When Zr₄TiHfSi₄ (#83) is calculated with PBEsol, the volume is 17.6 Å³/atom.
We ran PBEsol on Mg₄CdS₂Se₃ (#44) and found that its mean electron mass is 0.20 m_e.
When Al₄Ru₅Nb (#123) is calculated with PBEsol, the density of states within about 0.2 eV of the Fermi level is 0.610 states/eV per atom, the shear modulus (Hill average) is 112.9 GPa, the Young's modulus (Hill average) is 289.8 GPa, the elastic constant C11 is 360.1 GPa, the elastic constant C12 is 151.6 GPa and the elastic constant C13 is 155.2 GPa.
When LaGe (#63) is calculated with r2SCAN, the volume is 27.1 Å³/atom.
When Ni₂PtCoGe₂ (#99) is calculated with SCAN+rVV10 (remark: doubtful: it includes the strain energy of another functional's geometry), the energy of formation is -0.28 eV/atom.
We ran revTPSS on PbInTi₄N₂ (#187) (-3.6% (0001) biaxial strain) and found that its calculated band gap is 0.00 eV.
We ran AM05 on Hf2BiAs (R-3m) and found that its elastic constant C13 is 89.74 GPa, its elastic constant C33 is 166.6 GPa, its elastic constant C44 is 77.94 GPa, its Poisson's ratio (Hill average) is 0.312, its longitudinal speed of sound in a polycrystal is 3.824 km/s and its transverse speed of sound in a polycrystal is 1.998 km/s.
When C₄H₅N₃Se₅ (#2) is calculated with r²SCAN+D3(BJ) (remark: doubtful), the mean electron mass is 1.75 m_e.
We ran HLE16 on ZrPbSi₂O₇ (#5) (remark: doubtful) and found that its hole mass (harmonic mean over directions) is 1.817 m_e.
When LaSH (#187) is calculated with LDA, the hole mass (harmonic mean over directions) is 0.397 m_e, the shear modulus (Hill average) is 56.88 GPa, the Young's modulus (Hill average) is 141.5 GPa, the elastic constant C11 is 179.2 GPa and the elastic constant C12 is 66.07 GPa.
When Ca3As2 (P63/mmc) is calculated with GLLB-SC, the mean electron mass is 0.25 m_e.
When Cr3GaC2 (P63/mmc) is calculated with r2SCAN, the density of states within about 0.4 eV of the Fermi level is 0.624 states/eV per atom, the spin polarisation near the Fermi level is 45.66 % and the largest spin moment on one atom is 1.934 μB.
When 1T-TiTe₂ (uniaxially strained by +1% along [112̄0], zero transverse strain) is calculated with r²SCAN+D3(BJ), the mean distance to the nearest neighbour is 2.760 Å, the shortest distance from Te to its first shell of neighbours is 2.760 Å and the longest distance from Te to its first shell of neighbours is 2.768 Å.
We ran r2SCAN on Hf₅CN₄ (#166) and found that its volume is 11.7 Å³/atom.
When Mg₆Cr (#225) is calculated with LDA (remark: not the ground state), the calculated band gap is 0.00 eV.
When Pd₂Ge (#129) is calculated with r²SCAN-L, the volume is 15.8 Å³/atom.
We ran WC on In4NP2As (P3m1) and found that its volume is 23.9 Å³/atom.
We ran PBEsol on SnAg₇ (#69) and found that its energy of formation is -0.03 eV/atom.
When brookite TiO₂ (sheared by +5.4% between the [001] and [100] axes) is calculated with GFN1-xTB (tight binding), the hole mass (harmonic mean over directions) is 2.892 m_e, the energy relative to the unstrained cell is 5.918 meV/atom and the shear stress is 3.634 GPa. Experimentally, unstrained TiO2 (anatase, I41/amd) has a hole mass of 0.8 m_e (298 K).
We ran SevenNet-0 (machine-learned potential) on MgGeZnSe₃ (#156) and found that its volume is 23.4 Å³/atom.
We ran PBEsol on GdC2 (C2/c) and found that its net moment is 2.29 μB/atom.
When Pb₄MgSSe₄ (#87) (+0.5% (001) biaxial strain) is calculated with SG4, the volume is 26.5 Å³/atom.
We ran vdW-DF3-opt1 on Ba₂I₃Br (#164) and found that its calculated smallest direct gap is 2.530 eV.
We ran HISS+SOC on TiZr₄LuGe₄ (#83) and found that its calculated band gap is 0.00 eV.
When Y2CoIn8 (P4/mmm) (on the lattice of Sc2CoIn8) is calculated with GAM, the density of states within about 0.4 eV of the Fermi level is 0.420 states/eV per atom.
We ran r2SCAN on Pd₂Co₃Fe₂ (#12) and found that its net moment is 1.71 μB/atom.
We ran HSE06 on Cr₅B₃ (#140) and found that its calculated band gap is 0.00 eV. Experimentally, it has a band gap of 0 eV (metallic, no gap).
When SnPdGd (#189) is calculated with r2SCAN, the lowest optical phonon at the zone centre (negative if imaginary) is 85.06 cm⁻¹.
When Ta₃Hf₂V₃C₈ (#10) is calculated with PBEsol, the density of states within about 0.4 eV of the Fermi level is 0.394 states/eV per atom.
When Cd2SSe (P3m1) is calculated with r²SCANh, the calculated band gap is 1.76 eV.
We ran PET-OMat-S (machine-learned potential) on AgAl₅ (#51) and found that its shear modulus (Hill average) is 22.11 GPa, its Young's modulus (Hill average) is 60.40 GPa, its Poisson's ratio (Hill average) is 0.366, its longitudinal speed of sound in a polycrystal is 5.144 km/s, its transverse speed of sound in a polycrystal is 2.366 km/s and its elastic Debye temperature is 308.6 K.
We ran PBEsol+DMFT on Au₃Pd₄V (#69) (-2% (001) biaxial strain) and found that its calculated band gap is 0.00 eV.